crystal  system  functional  remark  log10(net TOF / s⁻¹) at 150 °C, without competing reactions  log10(net TOF / s⁻¹) at 250 °C, without competing reactions  log10(net TOF / s⁻¹) at 350 °C, without competing reactions
amorphous SiO2 with 4.1 OH per nm²  reaction O-[C3H9Si]* + HfCp2Me2 → O-Hf(C5H5)2Me* + [C3H9Si]Me (HfCp2Me2 = bis(cyclopentadienyl)dimethylhafnium) at a full inhibitor layer of (dimethylamino)trimethylsilane (bound by SiMe3(NMe2) + H* → SiC3H9* + C2H7N; 2.8 per nm²), less one molecule per cell,, 1.45 nm² cell, gas at 10 Pa  transition-state theory on HSE06-D3(BJ)//r2SCAN+rVV10  not checked against measurements; an unconfirmed saddle; one patch of a glass that a learned potential made; the separated products may be too high; the slab has a lower form; with estimated vibrations  -18.0  -15.1  -13.0
amorphous Si3N4 with 4.3 NH2 and 4.3 NH per nm²  reaction N-H* + Hf(NMe2)4 → N-Hf(NMe2)3* + HNMe2 (Hf(NMe2)4 = tetrakis(dimethylamido)hafnium) at a full inhibitor layer of hexafluoroacetylacetone (enol) (bound by Hhfac + NH2* → C5HO2F6* + NH3; 1.7 per nm²), less one molecule per cell,, 1.16 nm² cell, gas at 10 Pa  transition-state theory on HSE06-D3(BJ)//r2SCAN+rVV10  not checked against measurements; its edge-sharing tetrahedra may be unusually reactive; one patch of a glass that a learned potential made; the slab has a lower form; with estimated vibrations  1.8  0.6  -0.2